Simulation summary

Q: What does HSE06 on r2SCAN geometries give for an O atom (bonded to 1 In, 1 Ga and 1 Zn; 2.98 Å from the defect) at an O vacancy holding one H (charge -1; as H on metal; the missing O was bonded to 1 In, 2 Ga and 1 Zn; nearest metals Zn at 1.8 Å, Ga at 2.2 Å, Ga at 2.4 Å, In at 2.5 Å and Ga at 2.9 Å) in amorphous form of InGaZnO4 (remark: such values missed their lab check; a learned potential made the glass; it may ionize in a larger cell; metals trap two of the electrons, and in HSE06 such forms are almost never as stable as charge +1; includes a lasting rearrangement of the glass)?
A: The oxygen-17 quadrupolar coupling C_Q is 5.36 MHz.